Computed values

r2SCAN+rVV10 gives an unsupported (201) nanosheet comprising 8 cationic layers of antipolar Pbca-ZrO2 (indexed on a 10.1 × 5.3 × 5.1 Å cell, with 3 H2O taken up on each face per 75 Å² cell) (remark: not checked against measurements) a distance between cation planes 1 and 2, counting inward from the surface (average of top and bottom faces) of 1.589 angstrom, a distance between cation planes 2 and 3, counting inward from the surface (average of top and bottom faces) of 1.881 angstrom, a distance between cation planes 3 and 4, counting inward from the surface (average of top and bottom faces) of 1.768 angstrom and a distance between cation planes 4 and 5, counting inward from the surface (average of top and bottom faces) of 1.806 angstrom.
r2SCAN+rVV10 predicts that an unsupported (100) nanosheet comprising 5 cationic layers of orthorhombic Pbcn-HfO2 (indexed on a 4.9 × 5.7 × 5.2 Å cell, bare) (remark: not checked against measurements) has a distance between cation planes 1 and 2, counting inward from the surface (average of top and bottom faces) of 2.434 angstrom and a distance between cation planes 2 and 3, counting inward from the surface (average of top and bottom faces) of 2.453 angstrom.
r2SCAN+rVV10 gives a Pca2_1 Hf0.5Zr0.5O2 (101) slab in vacuum (8 cation layers) (polar axis c, Hf and Zr in alternate planes, with 3 × (O replaced by NH) on each face per 37 Å² cell) (remark: not checked against measurements; it may have no barrier to the lower form; only metastable) a cation sublattice layer spacing L1–L2 (L1 at the positive face of the polarization P) of 1.671 angstrom, a cation sublattice layer spacing L2–L3 (L1 at the positive face of the polarization P) of 1.718 angstrom, a cation sublattice layer spacing L3–L4 (L1 at the positive face of the polarization P) of 1.832 angstrom, a cation sublattice layer spacing L4–L5 (L1 at the positive face of the polarization P) of 1.846 angstrom, a cation sublattice layer spacing L5–L6 (L1 at the positive face of the polarization P) of 1.829 angstrom and a cation sublattice layer spacing L6–L7 (L1 at the positive face of the polarization P) of 1.932 angstrom.
r2SCAN+rVV10 gives a free-standing (0001) film of 8 cation layers cut from layered hexagonal (P63/mmc) AlN (indexed on a 3.3 × 3.3 × 4.1 Å cell, bare) (remark: not checked against measurements) a distance between cation planes 1 and 2, counting inward from the surface (average of top and bottom faces) of 2.003 angstrom, a distance between cation planes 2 and 3, counting inward from the surface (average of top and bottom faces) of 2.074 angstrom, a distance between cation planes 3 and 4, counting inward from the surface (average of top and bottom faces) of 2.061 angstrom and a distance between cation planes 4 and 5, counting inward from the surface (average of top and bottom faces) of 2.064 angstrom.